DFT results

Formula; Space group; Case; Theory; Remark; Total spin moment per cell [μ_B]; max. atomic spin moment ms [μ_B]
CsGdTe₄; P4/nbm, #125; neutral gadolinium vacancy defect, 24-atom cell; PBEsol; doubtful; 20.89; 6.984
Sc₂I₃; C2/m, #12; neutral scandium vacancy defect (4-fold site), 30-atom cell; r2SCAN+D3(BJ)-ATM; -; 3; 0.356
La₂Si₂O₇; C2/m, #12; substitutional fluorine impurity at the oxygen site (site 1 of 3), 1 in 21; r2SCAN; -; 1; 0.126
SrCl₄; P-1, #2; substitutional tellurium impurity at the chlorine site (site 3 of 4), 1 in 24; MS2; -; 1; 0.461
ilmenite NiTiO3; R-3; Mo substituting for Ti, 25% Mo; LDA+U; "not the ground state; doubtful"; 6; 1.618
ordered CaSn₀.₇₅Ge₀.₂₅N₂; R-3m, #166; neutral nitrogen vacancy defect (next to 3 Ca and 3 Sn), 32-atom cell; PBEsol; doubtful; 0.218; 0.014
Hf₂TiGeO₈; P2/m, #10; substitutional lanthanum impurity at the hafnium site, 1 in 4; LDA; -; 0.998; 0.631
rock-salt PbSe; -; substitutional palladium impurity at the lead site, 1 in 16; optB88-vdW; doubtful: the moment doesn't fit the electron count, so bands are partly filled on this k-mesh; 1.428; 0.560
Cs₂Li₃GaO₄; Ibam, #72; substitutional nickel impurity at the lithium site (site 2 of 2), 1 in 12; PBEsol; -; 1; 0.855
NaLiZnTe2; P3m1; Hg substituting for Na, 1 in 9; LDA; doubtful; 0.256; 0.058
chalcopyrite CdSnP2; I-42d; Co substituting for Cd, 1 in 8; TASK; -; 3; 2.399
Ca₂BiSbO₆; R-3, #148; substitutional tin impurity at the antimony site, 1 in 4; PBEsol; doubtful; 0.402; 0.027